Simulation summary

one Ag adatom on unpassivated Si(100) with buckled Si–Si dimers in a p(2×2) arrangement, unreacted with the surface by rev-vdW-DF2 (remark: the same calculation in r2SCAN+rVV10 missed its lab check; may include a change of the surface itself) → single-atom adsorption strength relative to the gas-phase atom (higher = more strongly bound) 2.39 eV
single indium adatom on a bare TiN(100) surface, unreacted with the surface by RPBE (remark: the same calculation in r2SCAN+rVV10 missed its lab check) → single-atom adsorption strength relative to the gas-phase atom (higher = more strongly bound) 1.12 eV
single silver adatom on a bare GaAs(110) surface, unreacted with the surface by HSE06+D3(BJ)//r2SCAN+rVV10 (remark: the same calculation in r2SCAN+rVV10 missed its lab check) → single-atom adsorption strength relative to the gas-phase atom (higher = more strongly bound) 1.75 eV
a single Mo adatom on a free monolayer of MoS2, with one top S in 16 missing, unreacted with the surface by r2SCAN+rVV10 (remark: this method missed its lab check) → single-atom adsorption strength relative to the gas-phase atom (higher = more strongly bound) 3.68 eV
single Bi atom adsorbed on the bare Ta-terminated θ-TaN(0001) surface, unreacted with the surface by GGA-PBEsol (remark: the same calculation in r2SCAN+rVV10 missed its lab check) → single-atom adsorption strength relative to the gas-phase atom (higher = more strongly bound) 4.96 eV
single cobalt adatom on a bare ZrN(100) surface, unreacted with the surface by r2SCAN+rVV10 (remark: this method missed its lab check) → single-atom adsorption strength relative to the gas-phase atom (higher = more strongly bound) 2.95 eV
Pt adatom on Ag(111), unreacted with the surface by RPBE (remark: the same calculation in r2SCAN+rVV10 missed its lab check) → single-atom adsorption strength relative to the gas-phase atom (higher = more strongly bound) 3.19 eV
Sn adatom on Ta(110), unreacted with the surface by r2SCAN+rVV10 (remark: this method missed its lab check) → single-atom adsorption strength relative to the gas-phase atom (higher = more strongly bound) 4.33 eV
a single W adatom on monolayer h-BN, unreacted with the surface by rev-vdW-DF2 (remark: the same calculation in r2SCAN+rVV10 missed its lab check) → single-atom adsorption strength relative to the gas-phase atom (higher = more strongly bound) 0.35 eV
single Ir adatom on bare rutile TiO2(110), unreacted with the surface by rev-vdW-DF2 (remark: the same calculation in r2SCAN+rVV10 missed its lab check; depends on the slab's thickness) → single-atom adsorption strength relative to the gas-phase atom (higher = more strongly bound) 2.83 eV
Sn adatom on Cu(100), unreacted with the surface by GGA-PBEsol (remark: the same calculation in r2SCAN+rVV10 missed its lab check; the program warned about an electronic state) → single-atom adsorption strength relative to the gas-phase atom (higher = more strongly bound) 4.13 eV
a single Ni adatom on bare NiAl(110), unreacted with the surface by r2SCAN+rVV10 (remark: this method missed its lab check) → single-atom adsorption strength relative to the gas-phase atom (higher = more strongly bound) 3.65 eV
Ti adatom on W(110), unreacted with the surface by r2SCAN+rVV10 (remark: this method missed its lab check) → single-atom adsorption strength relative to the gas-phase atom (higher = more strongly bound) 5.14 eV
single molybdenum adatom on a bare AlN(10$\bar{1}$0) surface, unreacted with the surface by rev-vdW-DF2 (remark: the same calculation in r2SCAN+rVV10 missed its lab check) → single-atom adsorption strength relative to the gas-phase atom (higher = more strongly bound) 2.76 eV
single copper adatom on a bare GaN(10$\bar{1}$0) surface, unreacted with the surface by r2SCAN+rVV10 (remark: this method missed its lab check) → single-atom adsorption strength relative to the gas-phase atom (higher = more strongly bound) 2.54 eV
single Cu adatom on fluorinated α-Al2O3(0001), with 15.3 bridging F per nm², unreacted with the surface by HSE06+D3(BJ)//r2SCAN+rVV10 (remark: the same calculation in r2SCAN+rVV10 missed its lab check) → single-atom adsorption strength relative to the gas-phase atom (higher = more strongly bound) 0.23 eV